- trigonal RuPtSn2(10-10) surface (P-3m1): DFT-r2SCAN work function 4.40 eV